Simulation summary

a-SiO2 slab with 4.1 surface OH per nm², reaction O-[C5H13O2Si]* + Ru(EtCp)(dmpd) → O-Ru(EtCp)* + [C5H13O2Si]dmpd (Ru(EtCp)(dmpd) = (2,4-dimethylpentadienyl)(ethylcyclopentadienyl)ruthenium) at a full inhibitor layer of trimethoxy(propyl)silane (bound by Si(nPr)(OMe)3 + H* → SiC5H13O2* + CH4O; 2.8 per nm²), less one molecule per cell,, 1.45 nm² cell / optB88-vdW//r2SCAN+rVV10 (remark: not checked against measurements; one patch of a glass that a learned potential made; the separated products may be too high; the slab has a lower form) / reaction energy (from the separated reactants to the separated products): 2.74 eV